r2SCAN+rVV10 + transition-state theory with a kT/h prefactor gives a Si DB backed by three O atoms near the Si₀.₅Ge₀.₅(001)/SiO₂ interface, Si₀.₅Ge₀.₅ strained to Si (3.6 Å into the amorphous SiO2 from interface 2, total charge 0, reaction: Si• + H2O → Si-OH + H) (remark: one path at one site in one model; an end point may not be fully relaxed; not checked against measurements) a log10 of the zero-point-corrected reverse rate per second (at 125 °C) of 3.3 and a log10 of the zero-point-corrected reverse rate per second (at 400 °C) of 7.4. ωB97X-D3(BJ) gives the reactant complex of the gas-phase ligand exchange MoO2Cl2 + Al(N(CH3)2)3 → MoO2(N(CH3)2)Cl + Al(N(CH3)2)2Cl (S = 0) a Mo-Cl distance (bond that the reaction breaks) of 2.32 Å, a Mo-Cl Mayer bond order (bond that the reaction breaks) of 1.01, a Al-N distance (bond that the reaction breaks) of 1.98 Å, a Al-N Mayer bond order (bond that the reaction breaks) of 0.54, a Mo-N distance (bond that the reaction forms) of 2.16 Å and a Mo-N Mayer bond order (bond that the reaction forms) of 0.65. PBEsol on HSE06 geometries predicts that a Ruᵢ center in Si (charge -1, spin 1/2, about D2d symmetry, nucleus: Si with 4 Si at 2.31 to 2.38 Å and 1 Ru at 2.44 Å, 2.44 Å from the atom with the most spin, mean of 4 alike) (remark: the isotropic part lacks core polarization) has an isotropic ²⁹Si hyperfine coupling a of -6.84 MHz and an axial ²⁹Si hyperfine coupling b (A∥ = a + 2b) of -7.12 MHz. ωB97X-D3(BJ) predicts that the metathesis reaction HfF₄ + Al(CH₃)₃ → Hf(CH₃)F₃ + Al(CH₃)₂F in the gas phase has a Hf-C distance (new bond in the first product) of 2.20 Å, a Hf-C Mayer bond order (new bond in the first product) of 1.03, a Hirshfeld charge on the Hf in the first product of 0.97 e, a Al-F distance (new bond in the second product) of 1.67 Å, a Al-F Mayer bond order (new bond in the second product) of 1.06 and a Hirshfeld charge on the Al in the second product of 0.65 e. r2SCAN ΔSCF on r2SCAN+rVV10 geometries predicts that a surface O atom (bonded to 5 Mg, and to C of the adsorbate; 0.3 Å above the adsorbate-free surface's top heavy atom) beside intact adsorbed HCOOH on bare MgO(100) surface (θ = 0.71 nm⁻²) (remark: at best metastable, as a reacted form is lower) has a core-level O 1s binding energy (from the vacuum level of the adsorbate-free surface, calibrated to one measured line) of 535.71 eV, a core-level O 1s binding-energy shift (relative to the substrate's own line) of 1.84 eV, an initial-state part of the O 1s shift (relative to the substrate's own line) of 1.71 eV and a final-state (screening) part of the O 1s shift (relative to the substrate's own line) of 0.13 eV. transition-state theory on r2SCAN+rVV10 predicts that the reaction PH3(g) → PH2* + H* (dissociative adsorption; PH2 goes to the Si atom and H to the C atom) at an atom of a step's edge and a top atom bonded to it (bare Si and bare C) on otherwise H-covered 4H-SiC(000-1) with bilayer steps (2.62 nm² cell) (remark: this method missed its lab check on barriers) has a log10 of the rate of crossing the barrier in s⁻¹ (from the gas at 1 Torr, per free site, 1100 °C) of 3.5, a log10 of the rate of crossing the barrier in s⁻¹ (from the gas at 1 Torr, per free site, 1350 °C) of 3.5, a log10 of the rate of crossing the barrier in s⁻¹ (from the gas at 1 Torr, per free site, 1600 °C) of 3.5, a log10 of the rate constant of crossing the barrier in s⁻¹ (from the adsorbed state, 1100 °C) of 11.3, a log10 of the rate constant of crossing the barrier in s⁻¹ (from the adsorbed state, 1350 °C) of 11.6 and a log10 of the rate constant of crossing the barrier in s⁻¹ (from the adsorbed state, 1600 °C) of 11.9. PBEsol + Landauer transport gives the Si-rich antiphase boundary on (1 1 1) with displacement vector 1/2[1 0 0] in fluorite CoSi2 (remark: the same calculation in r2SCAN missed its lab check on pure metals' clean boundaries) a specific resistance of 0.758 fΩ m², a mean electron reflection probability of 38.7 % and a Landauer conductance per area of 0.5103 ×10¹⁵ S/m². ωB97X-D3(BJ) gives gaseous RuMe2 (name: dimethylruthenium) a Ru-C distance (center to ligand) of 2.006 Å and a C-Ru-C angle of 108 degrees. PBEsol on r2SCAN geometries predicts that Pt on Ta's site at the stacking fault on (0001) in TaSi₂ (space group #180) (fault vector 1/6[21̄1̄0]) (remark: not checked against measurements) has a segregation energy (on the site nearest the fault plane, negative if bound) of 0.189 eV and a segregation energy (on the lowest site near the fault, negative if bound) of -0.464 eV. r2SCAN meta-GGA gives an O atom (bonded to 2 In and 1 Zn; 3.50 Å from the defect) at an O vacancy (charge 0; the missing O was bonded to 2 In and 1 Ga; nearest metals Ga at 1.2 Å, In at 1.8 Å, In at 2.6 Å, Ga at 3.3 Å and Zn at 3.6 Å) in InGaZnO₄ (amorphous, low density, 5.53 g/cm³) (remark: such values missed their lab check; a learned potential made the glass) a quadrupole coupling C_Q of ¹⁷O of 4.04 MHz and a field-gradient asymmetry η of 0.19. r2SCAN-D4//ωB97X-D3(BJ) gives the gas-phase electron-impact dissociative ionization HfFCl₂ + e⁻ → F⁺ + HfCl₂ + 2e⁻ (remark: not checked against measurements) a thermochemical threshold energy at 0 K of 24.54 eV. PBE0-D3(BJ)//ωB97X-D3(BJ) predicts that the gas-phase dissociative ionization e⁻ + InH2Ph → InH2⁺ + Ph + 2 e⁻ (remark: not checked against measurements) has a thermochemical threshold energy at 0 K of 9.77 eV.